{"compound": "Ba1 Cl6 Cr1 Cs1", "space_group": "P312, #149", "method": "r2SCAN+U+rVV10", "mean Bader charge (Cs) [e]": 0.89, "mean Bader charge (Ba) [e]": 1.62, "mean Bader charge (Cr) [e]": 1.68, "mean Bader charge (Cl) [e]": -0.70}
{"compound": "NiSnF4", "space_group": "C2", "method": "HSE06", "calculated least direct gap [eV]": 4.08, "calculated band gap with spin-orbit coupling [eV]": 4.04}